## InGeCrF₆ [P3, #143], under uniaxial strain of -0.75% in the [112̄0] direction
LDA results
maximum local spin moment: 2.697 μ_B

## SbCrO₃ [R3c, #161]
PBEsol+SOC results
maximum local spin moment: 2.629 μ_B
maximum on-site orbital magnetic moment (absolute value): 0.034 μ_B

## HfNb2MoO6 [R3]
r2SCAN+D3(BJ) results
maximum local spin moment: 0.959 μ_B

## gadolinium pyrosilicate (Gd₂Si₂O₇) [C2/m, #12], +1.5% equibiaxial strain in (100), other strain components zero
DD-RSH-CAM results
maximum local spin moment: 6.986 μ_B